Simulation summary

CdRhNiHg (F-43m)
functional: r2SCAN meta-GGA
density: 12.51 g/cm³
mean distance to the nearest neighbour: 2.735 Å
lattice constant a: 6.316 Å
mean distance from the Hg site to its 8 nearest neighbours: 2.735 Å

Ta2Al (I4/mmm)
functional: HSE06 hybrid DFT
density of states within about 0.2 eV of the Fermi level: 0.691 states/eV per atom
mean Fermi velocity: 4.277 10⁵ m/s

intermetallic Ni3InSn2 (P6/mmm)
functional: DFT (PBEsol)
lowest optical phonon at the zone centre (negative if imaginary): 83.10 cm⁻¹

intermetallic TaMnIrTl (F-43m)
functional: SevenNet-0 (machine-learned potential)
highest zone-centre vibration of the computed cell: 177.0 cm⁻¹

ordered Hf0.5Zr0.5TaV2Ge2 (I4mm)
functional: HISS
density of states within about 0.4 eV of the Fermi level: 0.303 states/eV per atom

MgSc2N (R-3m)
functional: HSE12s
density of states within about 0.2 eV of the Fermi level: 0.522 states/eV per atom
mean Fermi velocity: 3.278 10⁵ m/s

Ag2CdPbO4 (I-42m)
functional: DFT (PBEsol)
volume: 16.7 Å³ per atom

Bi3InS6 (bismuth indium sulfide) (R3m), +4.5% biaxial strain in (0001), no Poisson relaxation
functional: HSE06+D3(BJ)
computed band gap: 1.24 eV